First-principles data

| Compound | Space group | System | Method | Remark | Result |
|---|---|---|---|---|---|
| Sr2HfZrP4 | Imma | - | MACE-MPA-0 (machine-learned potential) | - | transverse wave speed c_T in a polycrystalline solid 3.074 km/s; elastic-constant Debye temperature T_D 357.1 K |
| Sc3C2 | R-3m | - | DFT (r2SCAN) | - | heat of formation -0.64 eV atom⁻¹ |
| C8H7ClO2Ru | P-1 | +3% biaxial strain in the (001) plane | PET-MAD-S 1.6+D3(BJ) (machine-learned potential) | - | volume 11.9 Å^3/atom |
| Hf2SnS5Se | P3m1 | +1.5% biaxial strain in the (0001) plane | PET-OMat-S+D3(BJ) (machine-learned potential) | - | strain energy E_s 5.010 meV per atom; average in-plane normal stress (+ tensile, − compressive) 2.318 GPa |
| Hf4SnS10 | C2/m | - | HSE06+D3(BJ) | - | calculated electronic band gap 1.61 eV |
| CuAl2-type FeSn2 | - | -1.6% biaxial strain in the (001) plane | r2SCAN+rVV10 | doubtful | strain energy E_s 5.831 meV per atom; average in-plane normal stress (+ tensile, − compressive) -3.188 GPa |
| Au5NiBi | P4/mmm | - | hybrid DFT (HSE06) | - | compression modulus 110 GPa |
| W4CuAgGa2 | Pm | - | DFT (r2SCAN) | - | theoretical density 14.03 g/cc; mean nearest-neighbour distance 2.658 Å; lattice parameter a 4.381 Å; cell length b 3.176 Å; unit-cell edge length c 8.905 Å; conventional unit-cell parameter β 91.63 degrees |